First-principles data

Compound & Symmetry & Functional & Remark & Volume [Å³/atom] \\
\hline
V₃Mn₂ReCo₃Pt₃ & P1̄ & GGA-PBEsol & doubtful & 12.5 \\
CoMn & P4/mmm & GGA-PBEsol & - & 10.2 \\